Crystal  Case  Method  Remark  Maximum zone-center phonon frequency (no LO-TO splitting) [cm-1]  experiment
ZrNBr  sheet, +1% biaxial strain in its plane  DFT-LDA  without LO-TO splitting  639  -
zinc-blende MgTe  -  DFT (PBEsol)  without LO-TO splitting  239  MgTe (phase not stated): zone-centre TO phonon 235 cm⁻¹ (300 K, Raman spectroscopy)